Calculations on Cs4Ag2PBi [Amm2] with r²SCAN yield an onset of the high-absorption region (α ≥ 10/μm) of 1.961 eV, an optical reflectivity at a wavelength of 589 nm of 32.95 %, a refractive index at 589 nm of 3.534, an Im(ñ) at 589 nm of 0.726, a refractive index at 193 nm of 1.081 and an Im(ñ) at 193 nm of 1.046. Calculations on GaAl4P4As [R3m] (+2.4% [0001]/[11-20] shear strain) with HSE06 yield an onset of the high-absorption region (α ≥ 10/μm) of 3.885 eV, an optical reflectivity at a wavelength of 589 nm of 24.37 %, a refractive index at 589 nm of 2.950, an Im(ñ) at 589 nm of 0.000, a refractive index at 193 nm of 2.367 and an Im(ñ) at 193 nm of 3.031. Calculations on Ca2Li2STeF2 [P4mm] with r2SCAN+rVV10 yield an onset of the high-absorption region (α ≥ 10/μm) of 4.071 eV, an optical reflectivity at a wavelength of 589 nm of 14.60 %, a refractive index at 589 nm of 2.236, an Im(ñ) at 589 nm of 0.000, a refractive index at 193 nm of 2.123 and an Im(ñ) at 193 nm of 1.447. With r2SCAN+D3(BJ), we obtain for Sb4Se2S3 [C2/c] an onset of the high-absorption region (α ≥ 10/μm) of 1.592 eV, an optical reflectivity at a wavelength of 589 nm of 38.18 %, a refractive index at 589 nm of 3.856, a refractive index at 193 nm of 1.408 and an Im(ñ) at 193 nm of 1.820. Calculations on AuRhO2 [R-3m] (+1.8% shear strain between [1-100] and [0001]) with SCAN0 yield an onset of the high-absorption region (α ≥ 10/μm) of 3.464 eV, an optical reflectivity at a wavelength of 589 nm of 25.86 %, a refractive index at 589 nm of 3.070, an Im(ñ) at 589 nm of 0.000, a refractive index at 193 nm of 2.356 and an Im(ñ) at 193 nm of 2.266. Calculations on CdAs2 [I4122] (+1% (110) biaxial strain) with GGA-PBEsol yield an onset of the high-absorption region (α ≥ 10/μm) of 1.523 eV, an optical reflectivity at a wavelength of 589 nm of 50.91 %, a refractive index at 589 nm of 5.228, an Im(ñ) at 589 nm of 1.954, a refractive index at 193 nm of 1.117 and an Im(ñ) at 193 nm of 2.241. With r²SCAN, we obtain for La2PbHfO6 [R3] an onset of the high-absorption region (α ≥ 10/μm) of 3.651 eV, an optical reflectivity at a wavelength of 589 nm of 15.22 %, a refractive index at 589 nm of 2.279, an Im(ñ) at 589 nm of 0.000, a refractive index at 193 nm of 2.400 and an Im(ñ) at 193 nm of 1.444. With HSE12s, we obtain for PbMg2Cl6 [P-31m] (+3.38% [1-100]/[11-20] shear strain) an onset of the high-absorption region (α ≥ 10/μm) of 5.321 eV, an optical reflectivity at a wavelength of 589 nm of 9.282 %, a refractive index at 589 nm of 1.876, an Im(ñ) at 589 nm of 0.000, a refractive index at 193 nm of 2.510 and an Im(ñ) at 193 nm of 0.880.